Computed values

[r²SCAN+U] orthorhombic cupric oxide (No. 57): largest atomic moment = 0.64 μB, magnetisation = 0.00 T, lead of parallel spins over the best other order = -59 meV per magnetic atom [expt.: CuO (C2/c): ordered moment 0.65 μB (for Cu)]
[r2SCAN] monoclinic CuMo2O7 (No. 5): largest atomic moment = 0.60 μB, magnetisation = 0.00 T, lead of parallel spins over the best other order = -40.5 meV per magnetic atom
[r2SCAN] cubic GdLu3O6 (No. 206) (remark: the magnetic order is undecided): largest atomic moment = 6.85 μB, magnetisation = 0.57 T, lead of parallel spins over the best other order = 0.0 meV per magnetic atom
[r2SCAN] trigonal Fe4CoPd (No. 156): largest atomic moment = 3.14 μB, magnetisation = 2.19 T, size of the spin polarisation at Fermi level = 70 %, lead of parallel spins over the best other order = 95 meV per magnetic atom
[r²SCAN+rVV10] tetragonal AgCuMgAlSe4 (No. 82) (remark: the magnetic order is undecided): largest atomic moment = 0.22 μB, magnetisation = 0.05 T, size of the spin polarisation at Fermi level = 32 %, lead of parallel spins over the best other order = 1 meV per magnetic atom
[r²SCAN+U] MgCrP2O7 (P-1) (remark: the magnetic order is undecided): largest atomic moment = 3.11 μB, magnetisation = 0.38 T, lead of parallel spins over the best other order = -1 meV per magnetic atom
[r²SCAN+U] orthorhombic Cs2NiO3 (No. 63): largest atomic moment = 1.14 μB, magnetisation = 0.00 T, lead of parallel spins over the best other order = -13 meV per magnetic atom
[r²SCAN+U] monoclinic Cu2MnSnO4 (No. 10): largest atomic moment = 4.26 μB, magnetisation = 0.00 T, lead of parallel spins over the best other order = -5 meV per magnetic atom
[r2SCAN] rhombohedral CrMn4Cu2Al5Si6 (No. 166) (remark: the magnetic order is undecided): largest atomic moment = 2.95 μB, magnetisation = 0.00 T, size of the spin polarisation at Fermi level = 0.00 %, lead of parallel spins over the best other order = -11 meV per magnetic atom
[r²SCAN+U] VWO4 (P21/c): largest atomic moment = 1.57 μB, magnetisation = 0.53 T, size of the spin polarisation at Fermi level = 100 %, lead of parallel spins over the best other order = 9 meV per magnetic atom
[HSE06] GdAu3O6 (Pmmn) (remark: the magnetic order is undecided): largest atomic moment = 6.89 μB, magnetisation = 0.56 T, lead of parallel spins over the best other order = 0.0 meV per magnetic atom
[r²SCAN+U] monoclinic chromium vanadate (No. 9): largest atomic moment = 2.34 μB, magnetisation = 0.58 T, lead of parallel spins over the best other order = 7 meV per magnetic atom [expt.: CrVO4 (Cmcm): ordered moment 2.1 μB (for Cr, 4.2 K)]